[DFT (r2SCAN)] Cd2Zr3O8 in C2/m: lowest optical phonon at the zone centre (negative if imaginary) = 91.00 cm⁻¹, mean electronic relative permittivity = 4.153, long-wavelength refractive index (mean over directions) = 2.038